{"compound": "palladium thiophosphate", "space_group": "No. 164", "system": "small hole polaron", "method": "r²SCAN+rVV10", "remark": "no self-trapped carrier was found", "polaron self-trapping energy [eV]": 0.00}
{"compound": "strontium titanium nitride SrTiN2", "space_group": "No. 129", "system": "small hole polaron", "method": "DFT (r2SCAN)", "remark": "no self-trapped carrier was found", "polaron self-trapping energy [eV]": 0.00}
{"compound": "triclinic dimagnesium diborate", "system": "small electron polaron", "method": "DFT (r2SCAN)", "polaron self-trapping energy [eV]": 1.06, "energy level below the conduction band minimum [eV]": 4.05, "lattice deformation energy [eV]": 2.99, "migration barrier [eV]": 1.06}
{"compound": "Al4(P2S6)3", "space_group": "No. 5", "system": "small hole polaron", "method": "r²SCAN+rVV10", "polaron self-trapping energy [eV]": 0.06, "height of the level above the top of the valence band [eV]": 0.31, "lattice deformation energy [eV]": 0.25}
{"compound": "C4H8Li2O8", "space_group": "No. 2", "system": "small hole polaron", "method": "r²SCAN+rVV10", "polaron self-trapping energy [eV]": 1.21, "height of the level above the top of the valence band [eV]": 3.02, "lattice deformation energy [eV]": 1.81}
{"compound": "Al2Mo3O12", "space_group": "Pbcn", "system": "self-trapped hole", "method": "DFT (r2SCAN)", "polaron self-trapping energy [eV]": 0.45, "height of the level above the top of the valence band [eV]": 1.34, "lattice deformation energy [eV]": 0.89, "migration barrier [eV]": 0.21}
{"compound": "bismuthinite (Bi2S3)", "space_group": "Pnma", "system": "self-trapped hole", "method": "r²SCAN+rVV10", "remark": "no self-trapped carrier was found", "polaron self-trapping energy [eV]": 0.00}
{"compound": "Sr3SbBO3", "space_group": "No. 194", "system": "small electron polaron", "method": "DFT (r2SCAN)", "remark": "no self-trapped carrier was found", "polaron self-trapping energy [eV]": 0.00}
{"compound": "Sr2(NO3)(OH)3", "space_group": "No. 189", "system": "small electron polaron", "method": "DFT (r2SCAN)", "polaron self-trapping energy [eV]": 1.23, "energy level below the conduction band minimum [eV]": 3.13, "lattice deformation energy [eV]": 1.90, "migration barrier [eV]": 0.47}
{"compound": "Ba2TiOF6", "space_group": "No. 9", "system": "small electron polaron", "method": "DFT (r2SCAN)", "polaron self-trapping energy [eV]": 1.29, "energy level below the conduction band minimum [eV]": 2.57, "lattice deformation energy [eV]": 1.28, "migration barrier [eV]": 0.35}
{"compound": "ordered In0.5Ga1.5O3", "space_group": "No. 2", "system": "small electron polaron", "method": "DFT (r2SCAN)", "remark": "no self-trapped carrier was found", "polaron self-trapping energy [eV]": 0.00}
{"compound": "Ba3Sb2O", "space_group": "No. 55", "system": "small electron polaron", "method": "r²SCAN+rVV10", "polaron self-trapping energy [eV]": 0.10, "energy level below the conduction band minimum [eV]": 0.57, "lattice deformation energy [eV]": 0.47}